First-principles data

YGaO3 (P63/mmc); hybrid DFT (HSE06); computed band gap Eg: 4.4 eV